Within PET-OMat-S (machine-learned potential), V3B3C (space group Cmcm, #63) (remark: without LO-TO splitting) is found to have a highest zone-center phonon frequency of 922 cm⁻¹.
Within r²SCAN, the Pb2CdSSe2(110) surface (space group I4mm, #107) (film 11.9 angstroms in thickness) is found to have a calculated band gap of 0.9 eV.
As replacing S (next to 1 Mo and 2 W) in SnW2MoS8 (space group Pmm2, #25) (on 1 of 16 sublattice sites) was studied in BEEF-vdW, where its density of states within about 0.4 eV of the Fermi level equals 0.329 states/eV per atom.
Within HSE06, Nb replacing Zr in ordered Hf0.25Zr0.5Ti0.25Si2 (space group Amm2, #38) (on 1 of 8 sublattice sites) is found to have a substitution energy of 0.9 eV.
FeCu2In4 (space group Fmmm, #69) was studied in r²SCAN, where its density of states within about 0.4 eV of the Fermi level equals 0.325 states/eV per atom, its spin polarisation near the Fermi level equals -17.46 % and its largest spin moment on one atom equals 2.296 μB.
Sc replacing Ti (next to 12 Co, 2 Ta and 2 Ti) in Ti2TaMoCo8 (space group Pmm2, #25) (on 1 of 4 sublattice sites) was studied in PBEsol+DMFT, where its largest lasting moment of a d shell in the paramagnet equals 0.273 μB and its largest instantaneous moment of a d shell equals 1.797 μB.
TiRh2Sn (space group I4/mmm, #139) was studied in PBEsol, where its elastic Debye temperature equals 377.8 K.
ordered Hg0.2Zn0.8Te (space group R3m, #160) was studied in r²SCAN, where its mean electron effective mass equals 0.08 electron masses.
the LaRu2SiAs(100) surface (space group I4mm, #107) (film 6.3 angstroms in thickness) was studied in r²SCAN, where its surface energy equals 1.9 J/m².
Within LDA, the (001) surface of Tl2ZnF4 (space group I4/mmm) (20.7 Å film) is found to have a surface energy of 0.2 J/m².
Within PBEsol, the ordered Ta0.5Nb1.5C(010) surface (space group Pmn21, #31) (film 10.9 angstroms in thickness) is found to have a density of states within about 0.2 eV of the Fermi level of 0.679 states/eV per atom.
A neutral Mo-on-W antisite in NbW2MoS8 (space group Imm2) (24-atom cell) was studied in TM, where its density of states within about 0.4 eV of the Fermi level equals 0.288 states/eV per atom.
Within r²SCAN+rVV10, the WMo2O6(001) surface (space group P42/mnm, #136) (film 16.2 angstroms in thickness) is found to have a work function of 3.8 eV.
InGa2BNP3 (space group P1, #1) was studied in MACE-MPA-0 (machine-learned potential), where its transverse speed of sound in a polycrystal equals 2.716 km/s and its elastic Debye temperature equals 352.2 K.
TiTaIr2 (space group P4/mmm, #123) was studied in LDA, where its density of states within about 0.2 eV of the Fermi level equals 0.582 states/eV per atom and its mean Fermi velocity equals 4.076 10⁵ m/s.
Within LDA, a 2D slab of ordered MoS0.5SeTe0.5 (remark: doubtful) is found to have an electron affinity of 3.9 eV.